{"compound": "the reaction SiH3N(CH3)2* → SiH2N(CH3)2* + H* on Co/Si-terminated CoSi(100) precovered with 3.4 N(CH3)2 per nm²", "system": "1.17 nm² cell", "method": "rev-vdW-DF2", "remark": "the layer rearranges into a higher form than its reference, and a lower one may exist", "Si-H distance in the transition state (breaking bond) [Å]": 2.20, "magnitude of the transition state's imaginary frequency (rigid slab) [cm-1]": 375, "net Bader charge on the adsorbate in the transition state [e]": -0.25, "zero-point correction to the forward barrier [eV]": -0.05}
{"compound": "SiH₄* dissociation to SiH₃* + H* on the (111) face of Si-terminated CoSi₂ carrying 3.4 acetylacetonate per nm²", "system": "1.49 nm² cell, acac: acetylacetonate", "method": "rev-vdW-DF2", "remark": "the layer has a lower arrangement that the search missed; the surface itself rearranges; counts from the reactant's rearranged layer; the top may be too high, as its layer is in a higher form than the reactant's", "Si-H distance in the transition state (breaking bond) [Å]": 1.64, "magnitude of the transition state's imaginary frequency (rigid slab) [cm-1]": 408, "net Bader charge on the adsorbate in the transition state [e]": -0.22, "zero-point correction to the forward barrier [eV]": -0.04}